Simulation summary

LuAgS2 (space group I41md), at 3 GPa
functional: DFT (PBEsol)
conduction-band effective mass: 0.25 m_0

PbSnBeSe₃ (space group #11)
functional: r2SCAN meta-GGA
E_form: -0.6 eV per atom

ZrPd₂Ga (space group #194)
functional: PET-MAD-S 1.6 (machine-learned potential)
lowest Γ-point phonon frequency excluding acoustic modes (imaginary reported as negative): 67.46 1/cm

Mg₂Zn₃S₂O₃ (space group #1)
functional: CAM-B3LYP
computed minimum direct band gap: 5.849 eV

CuHfNS (space group R-3m)
functional: DFT (PBEsol)
E_form: -1.2 eV per atom

TaMoCo (space group P3m1)
functional: DFT (PBEsol)
E_form: 0.3 eV per atom

L12-ordered Fe₃Pt, +4.5% [110] uniaxial strain
functional: r2SCAN meta-GGA
density: 11.55 g/cc
⟨d_NN⟩: 2.591 Å
smallest first-neighbour distance of platinum: 2.591 Å
first-shell Pt bond distance (max.): 2.790 Å
avg. transverse strain ε_T: -2.138 %

Zr₂Ti₂Mo₃N₇ (space group #160)
functional: DFT (PBEsol)
E_form: -1.2 eV per atom

CoW (space group #221)
functional: HSE06 hybrid DFT
remark: not the ground state
D(E) averaged from about 0.2 eV below to about 0.2 eV above E_F: 0.432 states/eV per atom
spin polarization around the Fermi energy: 3.68 %
highest spin moment of any atom: 1.980 Bohr magnetons

RbMgCrCl₆ (space group #149), at the lattice parameters of RbMgCrBr₆
functional: HSE06 hybrid DFT
computed E_g: 4.0 eV

TiO₂ (space group #180)
functional: DFT (PBEsol)
remark: doubtful
hole effective mass (harmonic mean over directions): 1.694 m_0
expt.: TiO2 (anatase, I41/amd): hole mass 0.8 m_e

Ta₁₁Mo (space group #65)
functional: DFT (PBEsol)
mean atomic volume: 17 A^3/atom

Ir8Ge (space group I4/mmm), +1% biaxial strain in the (110) plane
functional: r2SCAN meta-GGA
mean atomic volume: 14 A^3/atom

CuHSe (space group #40)
functional: optB88-vdW
mean atomic volume: 15 A^3/atom

Sn₂C₁₃Si (space group #156)
functional: r2SCAN meta-GGA
computed E_g: 0.0 eV

InSnSe (space group R-3m)
functional: SevenNet-l3i5+D3(BJ) (machine-learned potential)
E_form: -0.3 eV per atom